Calculated properties

1. SrZn₂GaSi (Imm2): r2SCAN meta-GGA interband ε2 at 3 eV 20, interband ε2 at 5 eV 6.2